HSE06 gives Hg2CdMgSe4 (I-42m) (+1% biaxial strain in the (110) plane) an ε_⊥ (normal to the (110) plane) of -0.916 %. HSEsol predicts that Pt2NiCu (P-1) has a theoretical bandgap energy of 0.00 eV. r²SCAN predicts that W7Ta2 (P-3m1) has a ρ_calc of 18.63 g/cm^3, a mean distance to the closest neighbouring atom of 2.743 Å, a length of lattice vector a of 4.515 Å, a lattice parameter c of 8.325 Å and an average Ta-site bond length (8 nearest neighbors) of 2.775 Å. LDA gives C7H8Se (P21) (at 2 GPa) (remark: doubtful: it relaxed to a cell whose proportions differ from the given one's by over 8%) a volume per atom of 8.6 Å³ per atom. HSEsol gives Zn5Au (Cmmm) a theoretical bandgap energy of 0.00 eV. TASK gives SbGaO3 (P4mm) a conduction-band effective mass of 0.38 m_0. r²SCAN predicts that PrAuO3 (R-3c) has an E_f of -1.78 eV atom⁻¹. HSE06 gives TiCdSO6 (P-31c) a theoretical bandgap energy of 3.71 eV.